First-principles data

r2SCAN run on a-InGaZnO (In:Ga:Zn = 4:1:1), O atom (bonded to 3 In and 1 Zn; 3.34 Å from the defect) at interstitial H (charge +1; as a hydroxyl; nearest metals In at 2.4 Å, In at 2.6 Å, In at 2.7 Å, Ga at 2.8 Å and Ga at 2.8 Å) (remark: such values missed their lab check; a learned potential made the glass; includes a lasting rearrangement of the glass) finished: oxygen-17 quadrupolar coupling C_Q = 1.28 MHz, quadrupolar asymmetry parameter η_Q = 0.39
r2SCAN run on amorphous Ga-Zn mixed oxide with a molar Ga-to-Zn ratio of 2:1, O atom (bonded to 2 Ga and 1 Zn; 3.12 Å from the defect) at an O vacancy holding one H (charge +1; as H on metal; the missing O was bonded to 3 Ga; nearest metals Ga at 1.8 Å, Ga at 1.9 Å, Ga at 2.8 Å, Ga at 3.5 Å and Ga at 3.7 Å) (remark: such values missed their lab check; a learned potential made the glass; includes a lasting rearrangement of the glass) finished: oxygen-17 quadrupolar coupling C_Q = 5.94 MHz, quadrupolar asymmetry parameter η_Q = 0.33